DFT results

At the r2SCAN level, RbSm(CO3)2 (C2/c, no. 15) shows a total (electronic + ionic) dielectric constant of 7.6.
At the r2SCAN+U and HSE06 level, fresnoite-type Rb2V3O8 shows a total (electronic + ionic) dielectric constant of 7.4.
At the r2SCAN level, Zn5Se4S (P3m1) shows a total (electronic + ionic) dielectric constant of 9.2.
According to r2SCAN, Zr3Pd4Sb4 (I-42m) has a total (electronic + ionic) dielectric constant of 20.0.
At the r2SCAN level, intermetallic Hf2Ni2InBi (I-42d, no. 122) shows a total (electronic + ionic) dielectric constant of 25.9.
According to r2SCAN and r2SCAN+rVV10, BaLa2Se4 (barium lanthanum selenide) (I-42d, no. 122) has a total (electronic + ionic) dielectric constant of 19.5.
At the r2SCAN level, Sc2Se2S (C2/m, no. 12) shows a total (electronic + ionic) dielectric constant of 22.6.
At the r2SCAN level, 2H-AgInO2 shows a total (electronic + ionic) dielectric constant of 8.5.
According to r2SCAN and HSE06, gamma-Cu2V2O7 has a total (electronic + ionic) dielectric constant of 10.2.
According to r2SCAN, Mg2TaN3 (magnesium tantalum nitride) (C2/m, no. 12) has a total (electronic + ionic) dielectric constant of 57.8.
At the r2SCAN level, CTAS (Ca3Al3TaSi2O14) shows a total (electronic + ionic) dielectric constant of 14.5. In the lab, Ca3Al3TaSi2O14 (P321) shows a static permittivity of 13 (langasite type, single crystal, along a, 298 K).
At the r2SCAN level, Na2Si2O5 (P2_1/c, no. 14) shows a total (electronic + ionic) dielectric constant of 5.0.
According to r2SCAN, Sr4Al6O12Se (I-43m, no. 217) has a total (electronic + ionic) dielectric constant of 9.1.
At the r2SCAN level, CdSiAsP (Cc, no. 9) shows a total (electronic + ionic) dielectric constant of 13.0.
According to r2SCAN and r2SCAN+rVV10, Ge4Se9 (Pca2_1, no. 29) has a total (electronic + ionic) dielectric constant of 8.1.
According to r2SCAN and r2SCAN+rVV10, KNaSe (potassium sodium selenide) (Pnma, no. 62) has a total (electronic + ionic) dielectric constant of 7.5.
At the r2SCAN level, Ag2CdZn3Ga2S8 (P1, no. 1) shows a total (electronic + ionic) dielectric constant of 8.8.
At the r2SCAN and r2SCAN+rVV10 level, Tl3NbSe4 (I-43m) shows a total (electronic + ionic) dielectric constant of 18.5.
According to r2SCAN and r2SCAN+rVV10, SiTe2 (I-42d, no. 122) has a total (electronic + ionic) dielectric constant of 10.0.
At the r2SCAN+U and HSE06 level, BiMoO4 (bismuth molybdenum oxide) (Pnc2, no. 30) shows a total (electronic + ionic) dielectric constant of 61.9.
According to r2SCAN, InGa2N3 (Cmc21) has a total (electronic + ionic) dielectric constant of 11.1.
At the r2SCAN and r2SCAN+rVV10 level, C6H14AgClN2O4 (P2_1/m, no. 11) shows a total (electronic + ionic) dielectric constant of 4.5.
According to r2SCAN, BaPdV2O8 (barium palladium vanadium oxide) (P-3, no. 147) has a total (electronic + ionic) dielectric constant of 11.6.
At the r2SCAN+U and HSE06 level, Sr2CoWO6 (strontium cobalt tungsten oxide) (C2/m, no. 12) shows a total (electronic + ionic) dielectric constant of 21.1. In the lab, Sr(Co0.5W0.5)O3 (alloy, I4/m) shows a static permittivity of 21 (ceramic, at microwave frequency).
At the r2SCAN and HSE06 level, Cu2UO2(PO4)2 (C2/m, no. 12) shows a total (electronic + ionic) dielectric constant of 7.2.
At the r2SCAN+U and HSE06 level, K4Fe2O5 (potassium iron oxide) (P2_1/c, no. 14) shows a total (electronic + ionic) dielectric constant of 8.6.
According to r2SCAN+U and HSE06, Ca3NiMnO6 (R-3c) has a total (electronic + ionic) dielectric constant of 14.7.
At the r2SCAN level, Cu4ZrSe4 (copper zirconium selenide) (I-42m, no. 121) shows a total (electronic + ionic) dielectric constant of 9.7.
According to r2SCAN and r2SCAN+rVV10, HgO (P3221) has a total (electronic + ionic) dielectric constant of 11.0. In the lab, HgO (yellow, Pnma) shows a static permittivity of 9.4 (298 K, at 100 kHz).
At the r2SCAN level, PN2H (P2/c, no. 13) shows a total (electronic + ionic) dielectric constant of 8.8.
According to r2SCAN+U and HSE06, NiTe6O13 (R-3, no. 148) has a total (electronic + ionic) dielectric constant of 22.7.
According to r2SCAN, LaInF6 (Fm-3m) (remark: has imaginary modes) has a total (electronic + ionic) dielectric constant of 6.0.